At the HSE06 ΔSCF level, a Ge atom (bonded to 3 Si at 2.41 to 2.53 Å and 1 Ge at 2.43 Å; 3.6 Å from the defect's centre; 6.5 Å into the Si0.75Ge0.25 from the other interface) at a Si vacancy (charge 0; 8.9 Å into the Si0.75Ge0.25 from the interface) in a stack of SiO$_2$ on Si$_{0.75}$Ge$_{0.25}$(001) pseudomorphic to Si (remark: atoms' shifts narrowly missed their lab check; one small model of the interface; the alloy is an ordered stand-in) shows a ΔBE(Ge 2p) vs. the interior average of defect-free Si$_{0.75}$Ge$_{0.25}$ of 0.07 eV. According to r2SCAN ΔSCF, Sb on Ge's site next to Si on Ge's site in diamond-cubic Ge in Fd-3m (at the measured lattice, charge +1, atom: Ge with 3 Ge at 2.44 to 2.45 Å and 1 Sb at 2.63 Å, 2.6 Å from the defect) (remark: such values missed their lab check; one k-point can split like atoms by about 0.3 eV) has a binding-energy shift of the Ge 2p photoemission peak from its position in the defect-free material of 0.43 eV, an initial-state term of ΔE$_B$(Ge 2p) (defective minus perfect crystal) of 0.44 eV and a final-state term of the Ge 2p CLS (referenced to the defect-free bulk) of -0.01 eV. According to r2SCAN ΔSCF, the complex formed by a Ge substitutional on Zr and a Ge substitutional on Zr in monoclinic ZrO$_2$ (charge -2, atom: Ge with 3 O at 1.93 to 2.03 Å, part of the defect) (remark: such values missed their lab check) has a Ge 2p core-level binding energy shift relative to substitutional Ge on the Zr site in charge state 0 of -2.08 eV, an initial-state contribution to the Ge 2p core-level shift relative to substitutional Ge on the Zr site in charge state 0 of -2.08 eV and a final-state contribution to the Ge 2p core-level shift relative to Ge on the Zr site in charge state 0 of 0.00 eV. According to r2SCAN ΔSCF, a Cu substitutional on Si in zinc blende SiGe (an ordered alloy, charge -3, atom: Ge with 1 Cu at 2.29 Å and 3 Si at 2.39 Å, 2.3 Å from the defect) (remark: such values missed their lab check; one k-point can split like atoms by about 0.3 eV) has a binding-energy shift of the Ge 2p photoemission peak from its position in the defect-free material of -1.57 eV, an initial-state term of ΔE$_B$(Ge 2p) (defective minus perfect crystal) of -1.55 eV and a final-state term of the Ge 2p CLS (referenced to the defect-free bulk) of -0.02 eV.